compound, symmetry, measured, functional, result
MnRh2Ge, I4/mmm, "MnRh2Ge (L21, Fm-3m): saturation moment per atom = 1.07 μB (spontaneous magnetisation at 4.2 or 5 K)", PBE, net spin moment 0.00 μB/atom
Zn2CaGe2, I4/mmm, -, PBE, E_form -0.32 eV atom⁻¹
Ni3SiC, Pm-3m, -, r2SCAN, occupied Ni d-band center -2.79 eV
MnTlO3, Pnma, -, r2SCAN+U, density 8.95 g/cm³; decomposition energy ΔE_d (compound minus competing phases) 46 meV atom⁻¹; N(E_F) 0.13 per eV per atom
Na3PO4, P-43n, Na3PO4 (P-421c): formation enthalpy = -1917.4 kJ/mol (298 K), r2SCAN, E_form -2.33 eV atom⁻¹
rock-salt magnesium selenide, Fm-3m, -, DD-RSH-CAM with spin-orbit coupling, calculated DD-RSH-CAM minimum direct gap minus fundamental gap 1.00 eV
CsAlO2, Cmce, -, r2SCAN, net spin moment 0.00 μB/atom
tetragonal caesium azide, -, formation enthalpy = -4.7 kcal/mol (298 K), r2SCAN+rVV10, E_form -0.25 eV atom⁻¹
cubic antiperovskite Ca3AsN, -, -, PBE, E_form -1.09 eV atom⁻¹
K2CuRhCl6, P4/mnc, -, HSEsol, cell volume per atom 22.1 Å³/atom
Hg2ReO5H, P-1, -, HSE06, calculated direct gap E_g^dir 3.50 eV
CrBO3, R-3c, -, PBE, net spin moment 0.00 μB/atom
spinel MgRh2O4, Fd-3m, -, r2SCAN+rVV10, net spin moment 0.00 μB/atom
cesium hexachloropalladate, Fm-3m, -, HSEsol, E_form -1.35 eV atom⁻¹
RaCu4SnSe4, Amm2, -, HSE06, E_form -0.66 eV atom⁻¹
AlCaSi, I4_1md, -, r2SCAN, E_form -0.43 eV atom⁻¹